Simulation summary

Calculations on Zr3NiCu2Al3 (P31m) with DFT (LDA) yield a density of states within about 0.4 eV of the Fermi level of 0.602 states/eV per atom.

Calculations on the neutral point defect Vac(Te) (site 3 of 5) in rhombohedral ordered Mg0.8Cd0.2Te (R3m) (30-atom cell) with DFT-HSE06 yield a calculated widest gap near the Fermi level of 1.901 eV and a calculated gap between filled and empty levels of 1.901 eV.

Calculations on the point defect Te(S) (site 3 of 3) in trigonal S6 Sn1 Zr2 (P-3m1) (1 in 24) with r2SCAN+D3(BJ) yield a substitution energy of 1.39 eV.

With DFT-HSE06, we obtain for MgCN2 (F222) a calculated band gap of 5.08 eV.